Calculated properties

Th5Si4 (P41212), (102) surface
functional: r2SCAN meta-GGA
work function φ: 3.41 eV

(100) half-Heusler BiPtCe surface
functional: r2SCAN meta-GGA
work function φ: 3.78 eV

(114) AlGa2Mn5 surface (I4/mmm, #139)
functional: r2SCAN meta-GGA
work function φ: 4.52 eV

(10-10) SnRhHo surface (P-62m, #189)
functional: r2SCAN meta-GGA
work function φ: 3.63 eV

(110) AlCo2Sc6 surface (Immm, #71)
functional: r2SCAN meta-GGA
work function φ: 3.53 eV

(001) CuFeTa4 surface (P4/mcc, #124)
functional: r2SCAN meta-GGA
work function φ: 4.31 eV

(101) Mo7Nb3 surface (C2/m, #12)
functional: r2SCAN+rVV10
work function φ: 4.60 eV

kravtsovite (Ag2PdS), (310) surface
functional: r2SCAN meta-GGA
work function φ: 4.50 eV

(131) Sc3SiS2 surface (C2/m, #12)
functional: r2SCAN meta-GGA
work function φ: 3.44 eV

(11-20) Ti2Zr surface (P6/mmm, #191)
functional: DFT-LDA
work function φ: 4.43 eV

(10-17) Sn2AgP surface (R-3m, #166)
functional: r2SCAN meta-GGA
work function φ: 4.15 eV

YMnIr (Imma), (013) surface
functional: r2SCAN meta-GGA
work function φ: 3.61 eV

Ag (silver), (100) surface
functional: r2SCAN+rVV10
work function φ: 4.32 eV
expt.: work function = 4.65 eV (single crystal, (100) face, photoemission)

Nb2Si (I4/mcm), (101) surface
functional: r2SCAN meta-GGA
work function φ: 3.84 eV

(101) Ru2LiO6 surface (P4_2/mnm, #136)
functional: r2SCAN meta-GGA
work function φ: 6.60 eV

(11-21) Cu5Ca surface (P6/mmm, #191)
functional: r2SCAN meta-GGA
work function φ: 3.75 eV

(001) Al2Pd13 surface (C2/m, #12)
functional: r2SCAN meta-GGA
work function φ: 5.02 eV

(100) Ga3RuBa surface (Pm-3m, #221)
functional: r2SCAN meta-GGA
work function φ: 2.66 eV

(111) pyrite-type platinum diantimonide surface
functional: r2SCAN meta-GGA
work function φ: 4.59 eV

(0001) MgScB surface (P-3m1, #164)
functional: r2SCAN meta-GGA
work function φ: 3.96 eV

YAg2In (Fm-3m), (311) surface
functional: r2SCAN meta-GGA
work function φ: 3.81 eV

Au (gold), (111) surface
functional: RPBE
work function φ: 4.99 eV
expt.: work function = 5.31 eV (fcc, (111) face)

(010) SnCu5La surface (Pnma, #62)
functional: r2SCAN meta-GGA
work function φ: 3.75 eV

(104) Zn3Dy5 surface (P4/mmm, #123)
functional: r2SCAN meta-GGA
work function φ: 3.51 eV